Calculations on trigonal TiV3Al2C2 in P3m1 with PET-OMat-S (machine-learned potential) yield a bulk modulus B of 152 GPa.
Calculations on the (100) facet of anhydrite (CaSO4) (7.0 Å film) with r2SCAN yield an E_vac − E_VBM of 7.81 eV.
Calculations on In6SbAs4P in Cm with r2SCAN yield a V/N of 29.0 Å³ per atom.
With PBEsol, we obtain for orthorhombic ZrTiSi4 in F222 an a-axis length of 4.922 Å, a lattice parameter b of 8.418 Å and a lattice parameter c of 8.726 Å.